Computed values

## ordered Sn₀.₂₅Ge₀.₇₅C, ultrathin sheet
SCAN results
electron affinity: 2.7 eV

## ZrO2 (P42/nmc), (100) surface, 9.0 Å film
PBE0@PBE results
calculated lowest direct bandgap: 5.708 eV
observed: ZrO2 (tetragonal, P42/nmc): smallest direct gap = 5.87 eV (film, nanostructure, 5 nm layers in Al2O3 nanolaminate, Al2O3 absorption subtracted, optical transmission and reflection)

## rhombohedral TiNbRu₄Al₂ (R-3m, no. 166), neutral titanium-on-niobium antisite defect, 32-atom cell
rev-vdW-DF2 results
remark: doubtful
DOS within ~0.4 eV of E_F: 0.533 states/eV per atom

## RbFeCl3 (P63/mmc)
PBEsol+U results
magnetic moment: 0.8 μB/atom

## CuPt-ordered InAs₀.₅Sb₀.₅(11-20), 6.8 Å film
MACE-MPA-0 (machine-learned potential) results
surface energy: 0.4 J m-2

## triclinic ordered Ga₀.₅Al₀.₅N (P1, no. 1), carbon dopant on a nitrogen site (site 3 of 6), 1 in 12
LAK results
remark: doubtful: it includes the strain energy of another functional's geometry
substitutional energy: 4.7 eV

## tetragonal TiTaRu₂(110) (P4/mmm, no. 123), 8.7 Å film
PBE results
remark: doubtful: it includes the strain energy of another functional's geometry
surface energy: 2.2 J m-2

## monoclinic HfZr₂S₆ (C2/m, no. 12), ultrathin sheet, 1 layer
HSE06@PBE results
calculated lowest direct bandgap: 2.271 eV